With ωB97X-D3(BJ), we obtain for gaseous Ga(OEt)2⁻ (singlet, anion of: diethoxogallium) a zero-point energy of 3.773 eV.

With ωB97X-D3(BJ), we obtain for gaseous Ti(MeCp)Br3⁻ (doublet, anion of: tribromo(methylcyclopentadienyl)titanium) a zero-point energy of 3.141 eV.

Calculations on gaseous CdF⁻ (singlet, anion of: cadmium monofluoride) with ωB97X-D3(BJ) yield a zero-point energy of 0.020 eV and a harmonic wavenumber of 318 cm-1.

With ωB97X-D3(BJ), we obtain for gaseous SnOBr2 (name: dibromooxotin) a zero-point energy of 0.110 eV.

With ωB97X-D3(BJ), we obtain for gaseous GaCl(NMe2) (name: chloro(dimethylamido)gallium) a zero-point energy of 2.272 eV.

Calculations on gaseous BiPh (name: phenylbismuth) with ωB97X-D3(BJ) yield a zero-point energy of 2.454 eV.

Calculations on gaseous Ta(NtBu)(NEt2)⁺ (doublet, rearranged, cation of: (tert-butylimido)(diethylamido)tantalum) with ωB97X-D3(BJ) yield a zero-point energy of 7.296 eV.

Calculations on gaseous AlMe3(NMe3) (name: trimethyl(trimethylamine)aluminium) with ωB97X-D3(BJ) yield a zero-point energy of 6.307 eV.

Calculations on gaseous MoH5⁺ (triplet, rearranged, cation of: molybdenum pentahydride) with ωB97X-D3(BJ) yield a zero-point energy of 1.012 eV, a lowest harmonic wavenumber of 354 cm-1 and a highest harmonic wavenumber of 2887 cm-1.

With ωB97X-D3(BJ), we obtain for gaseous PO⁺ (singlet, cation of: phosphorus monoxide) a zero-point energy of 0.094 eV and a harmonic wavenumber of 1510 cm-1.

Calculations on gaseous BMe(OH)⁺ (singlet, cation of: hydroxo(methyl)boron) with ωB97X-D3(BJ) yield a zero-point energy of 1.423 eV, a lowest harmonic wavenumber of 102 cm-1 and a highest harmonic wavenumber of 3842 cm-1.

Calculations on gaseous CHFI⁻ (singlet, anion of: fluoroiodomethyl radical) with ωB97X-D3(BJ) yield a zero-point energy of 0.410 eV.

With ωB97X-D3(BJ), we obtain for gaseous IrH(CO)2 (name: dicarbonylhydridoiridium) a zero-point energy of 0.661 eV, a lowest harmonic wavenumber of 56 cm-1 and a highest harmonic wavenumber of 2453 cm-1.

Calculations on gaseous Mo(PMe3)⁺ (sextet, cation of: (trimethylphosphine)molybdenum) with ωB97X-D3(BJ) yield a zero-point energy of 3.140 eV.

With ωB97X-D3(BJ), we obtain for gaseous HOCl⁺ (doublet, cation of: hypochlorous acid) a zero-point energy of 0.358 eV.

With ωB97X-D3(BJ), we obtain for gaseous Se(NH2)(OiPr)⁺ (doublet, cation of: amido(isopropoxo)selenium) (remark: the ion is at best metastable) a zero-point energy of 3.388 eV.